DFT results

Crystal; Symmetry; Functional; Remark; Result
Mn2CdHgS3Se; Pm; SCAN0; not the ground state; theoretical band-gap energy 2.19 eV
hexagonal NaAlAsH; P63mc; GW (G0W0 from r2SCAN); -; theoretical band-gap energy 3.24 eV
trigonal Hg2Cd4SeTe5; P3m1; r2SCAN; -; "D_calc 6.336 g/cc; nearest-neighbor distance averaged over all atoms 2.797 Å; a-axis length 4.596 Å; unit-cell edge length c 22.46 Å; mean Hg-site bond distance (CN = 4) 2.813 Å"
rhombohedral NaRhSe2; R-3m; PBEsol; -; ΘD (elastic) 266.4 K